r²SCAN gives an orthorhombic WMoCo2B2(103) slab in Pmn21, orthorhombic (non-spin-polarized) a surface energy of 3.64 J/m2.

r²SCAN+rVV10 predicts that BaPtBi in F-43m (remark: the magnetic order is undecided) has a largest atomic moment of 0.14 μB, a magnetisation of 0.06 T, a size of the spin polarisation at Fermi level of 52 % and a lead of parallel spins over the best other order of 2 meV per magnetic atom.

HSE06 gives monoclinic MgAl2SiN4 in Pc, monoclinic a calculated band gap of 5.44 eV.

r²SCAN+rVV10 predicts that monoclinic Cu4NiPt4IrTe11I4 in C2/m, monoclinic has a shear modulus of 18 GPa and a Young's modulus of 46 GPa.

HSE06 gives tetragonal CaLaGaSiN4 in I-4, tetragonal a volume of 13.1 Å³/atom.

r²SCAN predicts that a monoclinic LiRhSi2O6(100) slab in C2/c, monoclinic (remark: may be polar) has a surface energy of 1.38 J/m2.

r²SCAN gives a monoclinic RbTlTi2O5(001) slab in C2/m, monoclinic a surface energy of 0.14 J/m2.

r²SCAN predicts that monoclinic CoRuP2 in P21, monoclinic has a net moment of 0.00 μB/atom.

r²SCAN+rVV10 gives K3Si2As3 in Cm (no spin) an energy of formation of -0.42 eV/atom.

r²SCAN+rVV10 predicts that the (100) surface of PaO(BO3) in Pmma has an ionization energy of 7.34 eV.

HSE06 predicts that cubic Ru2HfGe in Fm-3m, cubic has a calculated band gap of 0.52 eV.

r²SCAN predicts that hexagonal Ta2ReAl3 in P63/mmc, hexagonal has a net moment of 0.00 μB/atom.

r²SCAN predicts that Ti8Ta4PtAu11C8 in R-3m has a density of 13.04 g/cm³, an energy above competing phases of 33 meV/atom, a cohesive energy of 6.06 eV/atom and a states at Fermi level of 0.34 per eV per atom.

DD-r²SCANH with spin-orbit coupling predicts that K2NaY2(AsO4)3 in I41/acd has an excess of the least direct gap over the band gap by DD-r2SCANH of 0.00 eV.

r²SCAN predicts that monoclinic Y5Ta2O12 in C2/m, monoclinic has a bulk modulus of 164 GPa.

r²SCAN gives tetragonal Mo3ReSi8 in P4/mmm, tetragonal a calculated band gap of 0.00 eV.

HSEsol gives cubic NaMg26Se26I in F-43m, cubic a net moment of 0.00 μB/atom.

HSE06 gives orthorhombic CsCuThSe3 in Cmcm, orthorhombic a net moment of 0.00 μB/atom.

r²SCAN predicts that a tetragonal NaBa2Th2Os6Si6(001) slab in I4/mmm, tetragonal has a surface energy of 0.23 J/m2.

r²SCAN predicts that Mg3In28CrN32 in P1 has a density of 6.47 g/cm³, an energy above competing phases of 34 meV/atom and a cohesive energy of 3.74 eV/atom.

r²SCAN predicts that orthorhombic ErTmAu2 in Amm2, orthorhombic has a density of 13.37 g/cm³, an energy above competing phases of 0 meV/atom and a states at Fermi level of 0.66 per eV per atom.

the study of a defect (r²SCAN, against HSE06's band edges, with one trapped carrier's self-interaction removed) predicts that Na on Ca's site in K3Ca12Bi4Se3Br9 in R32 has a defect's formation energy in mid-gap, under the growth that favours it of -0.05 eV.

r²SCAN+rVV10 predicts that rhombohedral InAsSe3 in R3m, rhombohedral has a net moment of 0.00 μB/atom.

r²SCAN gives rhombohedral Tl3Sb3O11 in R-3, rhombohedral a density of 8.61 g/cm³, an energy above competing phases of 114 meV/atom and a cohesive energy of 3.83 eV/atom.

HSE06, as a correction to r²SCAN+rVV10 gives the (101) surface of Rb3Al2AsSe3 in Pnma an ionisation energy by HSE06 of 3.39 eV and an electron affinity by HSE06 of 0.82 eV.

r²SCAN+rVV10 gives monoclinic Sr2CdS3 in P2/m, monoclinic an energy of formation of -1.85 eV/atom.

r²SCAN+rVV10 predicts that MgMo3S4 in P-1 has an energy of formation of -0.98 eV/atom.

r²SCAN predicts that a hexagonal KGd2H2S2(10-10) slab in P63/mmc, hexagonal has a work function of 2.43 eV.

HSE06 predicts that monoclinic RbTa3O7(O2) in C2/m, monoclinic has a calculated band gap of 4.03 eV.

r²SCAN gives rhombohedral Cs2Sc5Th3As4Te6 in R-3m, rhombohedral a net moment of 0.00 μB/atom.

HSE06 gives monoclinic Rb3W2O8 in P2/c, monoclinic a calculated least direct gap of 2.63 eV.

HSE06+D3 gives monoclinic LiAlSn2S4 in P21, monoclinic a calculated least direct gap of 2.14 eV, a calculated band gap with spin-orbit coupling of 1.97 eV, a density of 3.81 g/cm³ and an energy above competing phases of 80 meV/atom.